Crystal, Space group, System, Method, "Cl vibrational energy ħω (lowest of three modes, frozen host lattice) [meV]", "Cl LVM energy (middle of 3 modes, fixed host) [meV]", Highest vibrational mode energy ħω of Cl (host atoms fixed) [meV]
molybdenum carbide Mo₂C, Pbcn, "Cl bound to the Mo vacancy, Cl surrounded by 3 Mo and 4 C, with matrix C pushed off the regular sites", r²SCAN, 39, 41, 43
titanium carbide TiC, Fm3̄m, "point defect Clᵢ, another low-energy configuration, substitutional Cl on the C sublattice with the ejected C left off-lattice, Cl with 6 Ti and 5 C neighbors and 0.05 Å from the closest C site of the perfect crystal", r²SCAN, 42, 44, 45
nickel silicide Ni₃Si, Pm3̄m, "Cl bound to the Ni vacancy, Cl adjacent to 4 Ni and 4 Si", r²SCAN, 34, 39, 39